Computed values

We ran DFT-PBEsol on In3Ga3Sb5As in P3m1, #156 and found that its formation energy is -0.10 eV/atom.
In the lab, unstrained SiC (cubic, F-43m) shows a smallest direct gap of 6.0 eV (300 K). When 4H-SiC in P6_3mc, #186 (+1.5% shear deformation between [0001] and [1-100]) is calculated with WC, the calculated smallest direct gap is 3.264 eV.
When CdHg4Te5 in R3m, #160 is calculated with DFT (LDA) (remark: doubtful: it includes the strain energy of another functional's geometry), the formation energy is -0.14 eV/atom.
When Z phase (TaCrN) is calculated with r2SCAN+SOC, the volume is 11.0 Å³/atom.
When TiNb3Al4 in Pm, #6 is calculated with AM05, the density of states within about 0.4 eV of the Fermi level is 0.647 states/eV per atom.
We ran DFT-PBEsol on WRh in Pmma, #51 and found that its volume is 14.4 Å³/atom.
We ran r2SCAN+D3(BJ) on Sn3TeS2Se3 in P3m1, #156 (constrained to the Pt3TeS2Se3 lattice) (remark: without LO-TO splitting) and found that its highest zone-center phonon is 338 cm-1.
When Na5CuO4 in C2/m, #12 is calculated with DFT-r2SCAN, the formation energy is -1.26 eV/atom.